Simulation summary

1. tetragonal La₆In₂CO (space group P4/mmm), N dopant on an O site, 1 in 4: DFT (PBE) near-Fermi-level density of states (DOS, window half-width ≈ 0.4 eV) 0.661 states/eV per atom
2. monoclinic TiPdNi₂Si₄ (space group Pm): LDA (VWN) near-Fermi-level density of states (DOS, window half-width ≈ 0.4 eV) 0.551 states/eV per atom
3. tetragonal Ni₂B (space group I4/mcm), neutral Ni-on-B antisite defect, 24-atom cell: DFT (PBE) near-Fermi-level density of states (DOS, window half-width ≈ 0.4 eV) 0.772 states/eV per atom
4. K2Pb3P (space group R-3m): DFT (PBE) (remark: doubtful) near-Fermi-level density of states (DOS, window half-width ≈ 0.4 eV) 0.433 states/eV per atom
5. rhombohedral HgIn (space group R3̄m), Si dopant on an In site, under +2.4% of biaxial strain in the (0001) plane, 4% Si: AM05 near-Fermi-level density of states (DOS, window half-width ≈ 0.4 eV) 0.384 states/eV per atom
6. orthorhombic ordered Ta₅Ge₁.₅Si₁.₅ (space group Fmm2): DFT (PBE) near-Fermi-level density of states (DOS, window half-width ≈ 0.4 eV) 0.373 states/eV per atom
7. Sn2PbSiGe4 (space group Pm), Bi substituting for Sn (next to 4 Ge), 25% Bi: BLYP near-Fermi-level density of states (DOS, window half-width ≈ 0.4 eV) 0.280 states/eV per atom
8. tetragonal LaPd₂Sb₂ (space group P4/nmm): DFT (PBE) near-Fermi-level density of states (DOS, window half-width ≈ 0.4 eV) 0.382 states/eV per atom